Calculated properties

amorphous Al2O3 with 7.2 OH per nm², reaction O-[C4H12NSi]* + AlMe2(OiPr) → O-AlMe(OiPr)* + [C4H12NSi]Me (AlMe2(OiPr) = isopropoxodimethylaluminium) at a full inhibitor layer of bis(dimethylamino)dimethylsilane (bound by SiMe2(NMe2)2 + H* → SiC4H12N* + C2H7N; 1.8 per nm²), less one molecule per cell,, 1.11 nm² cell, gas at 10 Pa
functional: transition-state theory on r2SCAN+rVV10
remark: not checked against measurements; from a constrained structure, not a true saddle; one patch of a glass that a learned potential made; other bonds change too; the slab has a lower form; with estimated vibrations
base-10 logarithm of the Arrhenius A factor for reaction from the adsorbed precursor state in s⁻¹ at 250 °C: 13.1
log10 of the forward rate constant from the adsorbed state (s⁻¹) at 250 °C: -3.3

short-circuited TiC(111)/Al0.67Sc0.33N(0001)/TiC(111) capacitor with a wurtzite film and Ti-terminated electrodes, TiC in the rock-salt structure constrained to the film's in-plane cell, ordered alloy 8 cationic layers thick with minority cations along zigzag chains, one domain, sharp interfaces, polarization directed away from the electrode next to the first layer
functional: r2SCAN+rVV10
remark: not checked against measurements; the electrode is strained by up to 7.1%
mean cation Bader charge q_Bader in cation plane 1: 2.19 e
mean cation Bader charge q_Bader in cation plane 2: 2.22 e
mean cation Bader charge q_Bader in cation plane 3: 2.23 e
mean cation Bader charge q_Bader in cation plane 4: 2.23 e
mean cation Bader charge q_Bader in cation plane 5: 2.23 e
mean cation Bader charge q_Bader in cation plane 6: 2.22 e

gas-phase dissociative electron attachment e⁻ + AsMe2(NHMe) → AsMe2 + NHMe⁻
functional: B2GP-PLYP-D3(BJ)//ωB97X-D3(BJ)
remark: not checked against measurements
0 K thermochemical limit for the reaction: 2.29 eV

diamond cubic Si, Re_Si center, charge +1, spin 1, about Td symmetry, nucleus: Si with 4 Si at 2.35 to 2.36 Å, 4.54 Å from the atom with the most spin, mean of 12 alike
functional: PBEsol on HSE06 geometries
remark: another electronic state than HSE06's; not a gapped ground state in this method
net spin within the atom's Voronoi cell: 0.007 electrons